{"compound": "La3FeAu", "space_group": "C2/m", "system": "(010) surface, 3.8 Å film", "method": "WC", "remark": "doubtful: it includes the strain energy of another functional's geometry", "surface energy γ [J/m²]": 1.04}
{"compound": "Cs2VF4", "space_group": "I4/mmm, #139", "system": "(001) facet, 7.3 Å thick", "method": "PET-OMat-S (machine-learned potential)", "remark": "not the ground state", "surface energy γ [J/m²]": 0.07}
{"compound": "Sc3Pt3CuGe2", "space_group": "P-62m", "system": "(10-10) surface, 11.4 Å film", "method": "PET-MAD-S 1.6 (machine-learned potential)", "surface energy γ [J/m²]": 1.85}
{"compound": "YGeS", "space_group": "I4/mmm", "system": "(100) surface, 5.6 Å film", "method": "DFT (r2SCAN)", "surface energy γ [J/m²]": 1.17}
{"compound": "MgZn4Se4Te", "space_group": "Imm2", "system": "(010) surface, 4.1 Å film", "method": "DFT-PBEsol", "surface energy γ [J/m²]": 0.34}
{"compound": "Al2O3", "space_group": "P63/mmc, #194", "system": "(10-10) facet, 5.2 Å thick", "observed": "Al2O3 (phase not stated): mean surface energy 0.9 J/m²", "method": "DFT-PBEsol", "surface energy γ [J/m²]": 1.32}
{"compound": "TaIrAl", "space_group": "P-62m", "system": "(10-10) surface, 19.3 Å film", "method": "DFT (LDA)", "remark": "doubtful: it includes the strain energy of another functional's geometry", "surface energy γ [J/m²]": 3.07}
{"compound": "MgGa2", "space_group": "P63/mmc, #194", "system": "(0001) facet, 3.4 Å thick", "method": "r²SCAN+SOC", "surface energy γ [J/m²]": 1.55}
{"compound": "SrZn2", "space_group": "P6/mmm, #191", "system": "(11-20) facet, 11.1 Å thick", "method": "r²SCAN+SOC", "remark": "doubtful: it includes the strain energy of another functional's geometry", "surface energy γ [J/m²]": 0.83}
{"compound": "KZnSb", "space_group": "P-6m2", "system": "(11-20) surface, 6.7 Å film", "method": "DFT-PBEsol", "surface energy γ [J/m²]": 0.48}
{"compound": "Sc2Ru3Al", "space_group": "Cmmm, #65", "system": "(100) facet, 10.8 Å thick", "method": "MS-B86bl", "remark": "doubtful: it includes the strain energy of another functional's geometry", "surface energy γ [J/m²]": 2.10}
{"compound": "Pt7Sn3", "space_group": "C2/m, #12", "system": "(100) facet, 15.2 Å thick", "method": "PET-OMat-S (machine-learned potential)", "surface energy γ [J/m²]": 0.78}
{"compound": "Ca2SnO4", "space_group": "Pbam, #55", "system": "(100) facet, 11.5 Å thick", "method": "r²SCAN+rVV10", "surface energy γ [J/m²]": 1.93}
{"compound": "ScZrZn2", "space_group": "P4/mmm, #123", "system": "(110) facet, 4.6 Å thick", "method": "r²SCAN+SOC", "surface energy γ [J/m²]": 1.63}
{"compound": "BaTeS3", "space_group": "Pnma, #62", "system": "(001) facet, 11.0 Å thick", "method": "PET-MAD-S 1.6 (machine-learned potential)", "surface energy γ [J/m²]": 0.31}
{"compound": "FeCo2", "space_group": "C2/m", "system": "(001) surface, 15.8 Å film", "method": "SOGGA", "remark": "doubtful: it includes the strain energy of another functional's geometry", "surface energy γ [J/m²]": 3.17}